Computed values

[DFT-r2SCAN] C40 NbSi2 in P6422: intrinsic resistivity at 300 K = 31 uOhm cm; vs experimental value: resistivity = 52 μΩ cm (293 K, argon-arc melted)
[r2SCAN+U] Sr2Cr3O8 in #2, at T = 300 K: 100 × F_cubic/F_harmonic at classical thermal displacements = 15, four-phonon scattering as a percentage of all scattering of heat-carrying phonons = 4, percentage contribution of tunneling to thermal conductivity = 4
[HSE06 + spin-orbit coupling] Sr3TeSe2 in #71, conduction-band electrons: thermopower S with 1e+18 carriers/cm³ at 600 K = -573 uV/K, thermopower S with 1e+19 carriers/cm³ at 600 K = -376 uV/K, thermopower S with 1e+20 carriers/cm³ at 600 K = -188 uV/K, thermopower S with 1e+21 carriers/cm³ at 600 K = -56 uV/K
[DFT-r2SCAN] HfAuGa in #187: electron–phonon mass-enhancement parameter λ = 0.33, relative contribution of the three lowest phonon branches to λ = 24 %, superconducting T_c = 0.00 K, anisotropic superconducting transition temperature = 0.00 K, phonon-enhanced Sommerfeld coefficient = 3.3 mJ/(K² mol of formula units), N_↑(E_F) + N_↓(E_F) = 0.35 per eV per atom
[DFT-r2SCAN] Dy3WO6(BO3) in #173: dimensionless Fröhlich coupling strength for electrons = 4.22, electron-polaron binding energy E_b = 297 meV, polaron mass for electrons = 7.7 m₀, averaged LO-phonon energy E_LO = 66 meV
[r2SCAN + spin-orbit coupling] AgZn2GaS4 in I-42m, electrons: thermopower S with 1e+18 carriers/cm³ at 900 K = -429 uV/K, thermopower S with 1e+19 carriers/cm³ at 900 K = -238 uV/K, thermopower S with 1e+20 carriers/cm³ at 900 K = -88 uV/K
[DFT-r2SCAN] CaGaGe in P63/mmc: temperature coefficient of resistance (TCR) at 300 K = 0.35 % per K, ρ(77 K) = 22 uOhm cm, lowest 8 nm nanowire resistivity among the three axes at 300 K = 99 uOhm cm, current-weighted electron mean free path at 300 K = 6.4 nm, Drude scattering time τ at 300 K = 8.8 fs, electronic contribution to the thermal conductivity at 300 K (Wiedemann–Franz law) = 6.6 W m-1 K-1
[r2SCAN+U] MgMo2O5 in #63, at T = 600 K: heat-carrier mean free path (median) = 14 nm, median heat-carrier speed = 3.4 km s⁻¹, median τ_ph (heat carriers) = 3.5 ps
[HSE06 + spin-orbit coupling] RbLiSO4 in #14, valence-band holes (remark: The holes are so heavy that they may hop rather than move in bands, which the calculation assumes): thermopower S with 1e+18 carriers/cm³ at 600 K = 830 uV/K, thermopower S with 1e+19 carriers/cm³ at 600 K = 631 uV/K, thermopower S with 1e+20 carriers/cm³ at 600 K = 433 uV/K, thermopower S with 1e+21 carriers/cm³ at 600 K = 236 uV/K
[DFT-r2SCAN] NaNd3GeS7 in #173, at T = 600 K: a-axis κ_ph within one 100 nm crystallite = 0.85 W m-1 K-1, grain-interior phonon thermal conductivity parallel to b at 100 nm grain size = 0.85 W m-1 K-1, phonon thermal conductivity in the c direction inside one 100 nm grain = 1.2 W m-1 K-1
[r2SCAN + spin-orbit coupling] In2F3 in #12, valence-band holes: thermopower S with 1e+18 carriers/cm³ at 900 K = 663 uV/K, thermopower S with 1e+19 carriers/cm³ at 900 K = 469 uV/K, thermopower S with 1e+20 carriers/cm³ at 900 K = 274 uV/K, thermopower S with 1e+21 carriers/cm³ at 900 K = 96 uV/K
[r2SCAN+U and HSE06] MnTiV2O6 in #1: highest electromechanical coupling k² in the thickness-shear mode = 14.5 %, highest transverse thin-film piezoelectric coefficient e_31,f = 1.86 C/m2, highest piezoelectric harvester figure of merit = 20.1 GPa
[r2SCAN+rVV10] C22H12MnO8 in #2, at T = 300 K: cutoff frequency for 50% of the phonon heat transport in 100 nm grains = 53 cm⁻¹, cutoff frequency for 90% of the phonon heat transport in 100 nm grains = 254 cm⁻¹
[r2SCAN and HSE06] Mn(BH4)2 in #118 (remark: signs depend on the cell's orientation): piezoelectric stress constant (e15) = 0.02 C/m2, piezoelectric stress constant (e31) = 0.01 C/m2
[DFT-r2SCAN] Zn2SeS in #156: elastic compliance sum S11 + S12 at 0 K = 6.96 1/TPa, elastic compliance S13 at 0 K = -2.00 1/TPa, elastic compliance S33 at 0 K = 8.46 1/TPa
[HSE06 + spin-orbit coupling] HfNb(PO4)3 in #161, valence-band holes (remark: The holes are so heavy that they may hop rather than move in bands, which the calculation assumes): thermopower S with 1e+18 carriers/cm³ at 600 K = 801 uV/K, thermopower S with 1e+19 carriers/cm³ at 600 K = 603 uV/K, thermopower S with 1e+20 carriers/cm³ at 600 K = 404 uV/K, thermopower S with 1e+21 carriers/cm³ at 600 K = 205 uV/K
[r2SCAN+U] BiCrO3 in #15: mean force-constant self-term for Bi = 183 N/m, mean force-constant self-term for Cr = 337 N/m, mean force-constant self-term for O = 179 N/m
[r2SCAN+rVV10] ThOTe in #129, at T = 600 K: v_median of heat carriers along the axis of largest κ = 1.7 km s⁻¹, median relaxation time of heat-carrying phonons along the highest-κ direction = 4.5 ps
[r2SCAN+rVV10] Sr4PBr5 in C2/m, at 300 K: cutoff frequency for 50% of the phonon heat transport in 100 nm grains = 50 cm⁻¹, cutoff frequency for 90% of the phonon heat transport in 100 nm grains = 124 cm⁻¹
[r2SCAN+U] CaNi2Fe(PO4)3 in #74, at T = 600 K: heat-carrier mean free path (median) = 11 nm, median heat-carrier speed = 3.6 km s⁻¹, median τ_ph (heat carriers) = 2.3 ps
[r2SCAN + spin-orbit coupling] CaSc2Te4 in P2/m (remark: The undoped crystal's own electrons and holes change the coefficient by 10 μV/K or more up to 10¹⁸ per cm³ at 300 K, up to 10¹⁹ at 600 K and up to 10²⁰ at 900 K, and the second set's often at heavier doping and lower temperature too. Those values hang on the gap, and on giving electrons and holes the same relaxation time. r2SCAN usually makes a gap too narrow. HSE06 gives these bands a gap of 0.54 eV): intrinsic Seebeck coefficient at 300 K with DOS scattering = 294 uV/K, intrinsic Seebeck coefficient at 600 K with DOS scattering = 166 uV/K, intrinsic Seebeck coefficient at 900 K with DOS scattering = 117 uV/K
[HSE06 + spin-orbit coupling] TlPbI3 in #63, valence-band holes: thermopower S with 1e+18 carriers/cm³ at 900 K = 707 uV/K, thermopower S with 1e+19 carriers/cm³ at 900 K = 509 uV/K, thermopower S with 1e+20 carriers/cm³ at 900 K = 313 uV/K, thermopower S with 1e+21 carriers/cm³ at 900 K = 129 uV/K
[r2SCAN + spin-orbit coupling] TiO2(B) in C2/m, electrons: thermopower S with 1e+18 carriers/cm³ at 600 K = -727 uV/K, thermopower S with 1e+19 carriers/cm³ at 600 K = -529 uV/K, thermopower S with 1e+20 carriers/cm³ at 600 K = -332 uV/K, thermopower S with 1e+21 carriers/cm³ at 600 K = -152 uV/K
[DFT-r2SCAN] Sr2CrN3 in #2, at T = 300 K: 100 × F_cubic/F_harmonic at classical thermal displacements = 14, four-phonon scattering as a percentage of all scattering of heat-carrying phonons = 7, percentage contribution of tunneling to thermal conductivity = 5